Simulation summary

rev-vdW-DF2 predicts that the reaction Mo(N(CH3)2)4(NH2)* + H* → Mo(N(CH3)2)3(NH2)* + HN(CH3)2* on Mo/N-terminated β-Mo2N(001) has a Mo-N distance in the transition state (breaking bond) of 3.54 Å, a N-H distance in the transition state (forming bond) of 1.46 Å, a magnitude of the transition state's imaginary frequency (rigid slab) of 1260 cm-1, a net Bader charge on the adsorbate in the transition state of -1.09 e and a zero-point correction to the forward barrier of -0.01 eV. rev-vdW-DF2 predicts that the reaction Mo((CH3)3CN)2(N(CH3)2)2* + H* → Mo((CH3)3CN)2(N(CH3)2)* + HN(CH3)2* on Mo/Si-terminated tetragonal MoSi2(110) has a Mo-N distance in the transition state (breaking bond) of 3.14 Å, a N-H distance in the transition state (forming bond) of 1.55 Å, a magnitude of the transition state's imaginary frequency (rigid slab) of 709 cm-1, a net Bader charge on the adsorbate in the transition state of -0.83 e and a zero-point correction to the forward barrier of -0.04 eV.